According to HSE06+D3, CdGaSbTe (R3m) has a net moment of 0.00 μB per atom.
According to DFT (r2SCAN), SrIn3 (P63/mmc) has a net moment of 0.00 μB per atom.
According to DFT (r2SCAN), K2NaAlAs2 (Ibam) has a net moment of 0.00 μB per atom.
At the DFT (r2SCAN) level, AgAlTeS (I212121) shows a net moment of 0.00 μB per atom.
According to r²SCAN+rVV10, PtAu2Sn4 (C2/m) has a net moment of 0.00 μB per atom.
At the DFT (r2SCAN) level, SrCu4Ag (Cmmm) shows a net moment of 0.00 μB per atom.
At the vdW-DF-cx level, SiSeS (P21/c) shows a net moment of 0.00 μB per atom.
According to hybrid DFT (HSE06), K4CdP2 (R-3m) has a net moment of 0.00 μB per atom.
At the DFT (r2SCAN) level, LaRh2Ge2 (I4/mmm) shows a net moment of 0.00 μB per atom.
At the r²SCAN+D4 level, BiAuSe (Pca21) shows a net moment of 0.00 μB per atom.
According to r²SCAN+U, Zn3Ni3Sb4O16 (P21/c) (remark: the magnetic order is undecided) has a net moment of 0.08 μB per atom.
At the r²SCAN+rVV10 level, RbO3 (P21) (remark: the magnetic order is undecided) shows a net moment of 0.00 μB per atom.